Computed values

1. gas-phase electron-impact dissociative ionization e + CF3CF2CHF2 → CHF2CF2⁺ + CF3 + 2e, parent molecule: 1,1,1,2,2,3,3-heptafluoropropane: r²SCAN-D4//ωB97X-D3(BJ) 0 K thermochemical limit for the reaction 12.61 eV
2. gaseous CF3Br, name: bromotrifluoromethane: ωB97M-V//ωB97X-D3(BJ) (remark: not checked against measurements) AEA 0.79 eV
3. amorphous Si3N4 film surface with NH2 and NH site densities of 4.3 and 4.3 nm⁻², respectively, reaction C2H5S2* → C2H4S + S* + H* at a full inhibitor layer of 1,2-ethanedithiol (bound by ethanedithiol + NH2* → C2H5S2* + NH3; 3.4 per nm²), lateral cell area: 1.16 nm²: transition-state theory on ωB97M-V//r²SCAN+rVV10 (remark: r2SCAN+rVV10 missed its lab check on layers' densities and losses; its edge-sharing tetrahedra may be unusually reactive; one patch of a glass that a learned potential made; other bonds change too; the reference surface relaxed to a lower form; the slab has a lower form) log10 of the net rate per site in s⁻¹ at 150 °C, ignoring competing reactions -16.9, log10 of the net rate per site in s⁻¹ at 250 °C, ignoring competing reactions -11.3, log10 of the net rate per site in s⁻¹ at 350 °C, ignoring competing reactions -7.5, log10 of the net rate per site in s⁻¹ at 450 °C, ignoring competing reactions -4.7
4. gaseous Rh(Me-amd)(cod)⁺, doublet, cation of: (1,5-cyclooctadiene)(N,N'-dimethylacetamidinato)rhodium: ωB97X-D3(BJ) E_ZPE 8.645 eV